{"formula": "bare Ru(0001)", "case": "reaction Si(nBu)(OH)3 → C4H11O3Si* + H* (by O-H scission; Si(nBu)(OH)3 = butyltrihydroxysilane), 1.01 nm² cell", "xc": "r2SCAN+rVV10", "remark": "this method missed its lab check on barriers", "reaction barrier from the adsorbed state [eV]": 0.48, "ETS relative to the separated reactants [eV]": -1.22}
{"formula": "AlRh", "sg": "No. 221", "case": "freestanding 0.42-nm-thick (110)-oriented thin film, 2 atomic layers", "xc": "PBEsol on rescaled r2SCAN geometries", "remark": "not checked against measurements", "energy per atom relative to the bulk crystal at 0 K [eV per atom]": 0.874, "excess energy normalized by the nominal surface area at 0 K [J/m2]": 2.24}